We ran r²SCAN+rVV10 with HSE06 band edges on orthorhombic SrCO₃(001) on a tetragonal AlGaAs₂(112) [zincblende (110)] substrate and found that its valence-band edge of SrCO₃ above that of AlGaAs₂ is -2.53 eV and its conduction-band edge of SrCO₃ above that of AlGaAs₂ is 2.12 eV.

We ran r²SCAN+rVV10 on a cubic Mg₂Ge(110)/cubic La₂O₃(110) stack and found that its ideal work of separation is 1.28 J/m^2, its minimum atom–atom distance between film and substrate is 1.89 angstrom and its interface dipole potential is 2.53 eV.

When a phosphorene/ZrNI heterobilayer is calculated with r²SCAN+rVV10 with HSE06 band edges (remark: this method failed a lab check: barrier for holes), the valence-band edge of ZrNI above that of phosphorene is -0.018 eV.

We ran HSE06+SOC on the AlGaAs (50% Al)/InGaP (18.75% In) heterojunction (substrate: GaAs(110)) and found that its conduction-band edge of In₀.₁₈₇₅Ga₀.₈₁₂₅P above that of Al₀.₅Ga₀.₅As is -0.138 eV, its valence-band edge of Al₀.₅Ga₀.₅As above that of In₀.₁₈₇₅Ga₀.₈₁₂₅P is 0.107 eV, its computed band gap Eg of Al₀.₅Ga₀.₅As is 1.943 eV and its computed band gap Eg of In₀.₁₈₇₅Ga₀.₈₁₂₅P is 1.911 eV.

We ran DFT-r2SCAN on amorphous Ge0.8Mg0.2O1.8 on GaN (remark: a learned potential made the glass) and found that its density of the dielectric is 3.689 g cm⁻³ and its optical permittivity of the dielectric is 2.677.

We ran r²SCAN+rVV10 on P-4m2 AlInP2(112) [zincblende (110)] on P21/c La2Si2O7(011) and found that its ideal work of separation is 0.95 J/m^2, its minimum atom–atom distance between film and substrate is 1.80 angstrom and its interface dipole potential is 2.72 eV.

We ran r²SCAN+rVV10 on an orthorhombic InOF(011)/zircon-type ThSiO₄(100) stack and found that its ideal work of separation is 1.50 J/m^2, its minimum atom–atom distance between film and substrate is 2.10 angstrom and its interface dipole potential is 0.01 eV.

When the InGaP₂(001)/Ti₅Sn₃ interface is calculated with r²SCAN with HSE06 band edges (remark: this method failed its lab check), the barrier height ΦBn is 0.90 eV and the barrier height ΦBp is 0.83 eV.

We ran dielectric-dependent PBE0 on the amorphous Mg₀.₆Zr₀.₄O₁.₄/Ga₂AsP interface (remark: a learned potential made the glass; this method failed its lab check) and found that its computed Eg of the dielectric is 6.018 eV.

We ran DFT-r2SCAN on ReSi on Si(110), with segregated Pt and found that its energy per unit interface area is 0.97 J/m^2.

When a TiSi₂(010) [Fddd]/hexagonal InN(112̄0) Schottky contact is calculated with r²SCAN+rVV10 with HSE06 band edges (remark: this method failed a lab check: a barrier's change between two metals on one substrate), the barrier height ΦBn is -0.92 eV and the barrier height ΦBp is 1.61 eV.

When the ZnO(0001)/TiIr₃ interface is calculated with DFT-r2SCAN, the energy per unit interface area is 0.09 J/m^2.

We ran r²SCAN with HSE06 band edges on the c-BN(110)/TaIr interface (remark: this method failed its lab check) and found that its barrier height ΦBn is 3.20 eV and its barrier height ΦBp is 2.59 eV.

When F-43m CdS(110) on P-4m2 AlGaAs2(100) [zincblende (110)], fit 3 is calculated with r²SCAN+rVV10 with dielectric-dependent hybrid r²SCAN band edges (remark: this method missed its lab check), the valence-band edge of CdS above that of AlGaAs₂ is -1.46 eV and the conduction-band edge of CdS above that of AlGaAs₂ is -0.71 eV.

When the GaAs(100)/YNi interface is calculated with r²SCAN with HSE06 band edges (remark: this method failed its lab check), the barrier height ΦBn is 0.42 eV and the barrier height ΦBp is 0.81 eV.

We ran r²SCAN with HSE06 band edges on the AlSb(001)/HfC interface (remark: this method failed a lab check: a barrier's change between two contacts on one III–V crystal; this method failed a lab check: a barrier's change between two nitrides or other such compounds on Si or Ge) and found that its barrier height ΦBn is 0.87 eV and its barrier height ΦBp is 0.70 eV.